{"compound": "Mo2V2S7Te", "space_group": "P3m1", "system": "neutral S vacancy (site 6 of 7), 36-atom cell, from the pure elements", "method": "r²SCAN", "remark": "doubtful: it includes the strain energy of another functional's geometry", "ΔEf [eV]": 1.31}
{"compound": "Al5GaP4As2", "space_group": "No. 156", "system": "neutral antisite Al on the As sublattice (next to 4 Al), 36-atom supercell, elemental reference states", "method": "WC", "remark": "doubtful: it includes the strain energy of another functional's geometry", "ΔEf [eV]": 3.63}